DFT results

Compound	Symmetry	Case	Functional	Remark	Result	experiment
OsY$_{4}$Br$_{4}$	C2/c	rhenium atom occupying an osmium lattice site, 1/4 substitution	B3LYP	doubtful	calculated widest band gap in the vicinity of the Fermi level 0.975 eV; total spin magnetic moment of the cell 1 Bohr magnetons	-
RhIr$_{2}$Cr	I4/mmm	-	PET-OMat-S (machine-learned potential)	-	lowest zone-center optical phonon frequency (negative if imaginary) 131.0 cm-1	-
NbCoGe$_{2}$	P4/nmm	(100) slab, 5.5 Å thick film	DFT-PBEsol	-	surface formation energy 2.13 J/m2	-
ordered Hf$_{0.2}$Ti$_{0.8}$C	C2/m	-	DFT-HSE06	-	electronic DOS in a window of about ±0.2 eV centered on the Fermi energy 0.098 states/eV per atom	-
AuRh$_{2}$La$_{2}$	P2/m	-	MACE-MPA-0 (machine-learned potential)	-	modulus of rigidity (Hill average) 21.86 GPa; polycrystalline Young's modulus (Hill) 59.93 GPa; ν$_{H}$ 0.371; polycrystalline longitudinal sound velocity 3.326 km/s; transverse elastic wave velocity in the polycrystal 1.507 km/s; Θ$_{D}$ (elastic) 176.6 K	-
NiPdCo$_{4}$Fe$_{6}$	P4mm	manganese atom occupying an iron lattice site (site 6 of 6), 16.7% Mn doping	v2-sregTM	-	electronic DOS in a window of about ±0.4 eV centered on the Fermi energy 0.783 states/eV per atom; DOS spin polarization near E$_{F}$ -44.55 %; total spin magnetic moment of the cell 25.15 Bohr magnetons; largest local spin magnetic moment μ$_{spin}$ 3.113 Bohr magnetons	-
RhTi$_{2}$Si$_{2}$	P4/mbm	germanium atom occupying a silicon lattice site, 1/12 substitution	DFT-HSE06	-	electronic DOS in a window of about ±0.4 eV centered on the Fermi energy 0.311 states/eV per atom	-
GaAlSeSTe	Cc	-	WC	-	bulk elastic modulus 25 GPa	-
Ti$_{3}$N$_{4}$	Pnma	-	DFT-HSE06	-	average volume per atom 9.8 Å3/atom	-
Ni$_{4}$CoFe$_{5}$	P4/mmm	-	DFT-PBEsol	-	lowest zone-center optical phonon frequency (negative if imaginary) 71.95 cm-1	-
MgVO3	Cmcm	-	MS0	doubtful	calculated widest band gap in the vicinity of the Fermi level 2.362 eV	-
MoHfBa$_{2}$O$_{6}$	Fm$\bar{3}$m	neutral molybdenum antisite on the hafnium site, supercell size: 40 atoms	revTPSS	doubtful	electronic DOS in a window of about ±0.4 eV centered on the Fermi energy 0.355 states/eV per atom; DOS spin polarization near E$_{F}$ 14.78 %; total spin magnetic moment of the cell 1.42 Bohr magnetons; largest local spin magnetic moment μ$_{spin}$ 1.103 Bohr magnetons	-
Cu2CdSiS4	Pmn21	Au substituting for Si, 1 in 4	DFT-r2SCAN	-	calculated widest band gap in the vicinity of the Fermi level 1.203 eV; calculated HOMO-LUMO energy gap ΔE$_{HL}$ 0.000 eV	undoped Cu2CdSiS4 (orthorhombic, Pmn21): band gap 2.45 eV
ZrPt$_{3}$TeSe$_{7}$	P3m1	neutral tellurium antisite on the selenium site (site 6 of 7), supercell size: 36 atoms	HSE06+D3(BJ)	-	electronic DOS in a window of about ±0.4 eV centered on the Fermi energy 0.131 states/eV per atom	-
Al$_{8}$Cs$_{8}$AsTe$_{15}$	P1	-	DFT-r2SCAN	-	largest local spin magnetic moment μ$_{spin}$ 0.403 Bohr magnetons	-
Zn$_{5}$Ag$_{2}$Ni	I4/mmm	-	DFT-PBEsol	-	elastic modulus C$_{33}$ 125.5 GPa; elastic modulus C$_{44}$ 69.03 GPa; ν$_{H}$ 0.390; polycrystalline longitudinal sound velocity 4.244 km/s; transverse elastic wave velocity in the polycrystal 1.800 km/s; Θ$_{D}$ (elastic) 252.4 K	-
chalcopyrite-type SnZnSb$_{2}$	-	hafnium atom occupying a zinc lattice site, 1/8 substitution	DFT-PBEsol	-	calculated HOMO-LUMO energy gap ΔE$_{HL}$ 0.000 eV	-
Sr$_{2}$RaS$_{3}$	P$\bar{3}$m1	(10$\bar{1}$0) slab, 11.3 Å thick film	HISS	-	calculated band gap 1.63 eV	-
Y2In5Sn	Pbam	neutral In-on-Sn antisite, 32-atom cell, from the pure elements	DFT-PBEsol	-	defect formation enthalpy ΔH$_{f}$ 0.12 eV	-
Zr$_{2}$Y$_{2}$N$_{3}$	P$\bar{1}$	neutral nitrogen vacancy defect (next to 3 Y and 3 Zr), supercell size: 35 atoms	DFT-PBEsol	-	electronic DOS in a window of about ±0.4 eV centered on the Fermi energy 0.463 states/eV per atom	-
CoTa$_{2}$	I4/mcm	(100) slab, 6.1 Å thick film	MACE-MPA-0 (machine-learned potential)	-	surface formation energy 2.81 J/m2	-
MoGeO4	I41md	-	DFT-r2SCAN	-	formation enthalpy -1.88 eV per atom	-
CaAlSi	I41md	(100) surface, 12.6 Å film	DFT-HSE06	doubtful: it includes the strain energy of another functional's geometry	surface formation energy 0.93 J/m2	-
WInO4	Cmmm	-	DFT-r2SCAN	-	electronic DOS in a window of about ±0.2 eV centered on the Fermi energy 0.182 states/eV per atom	-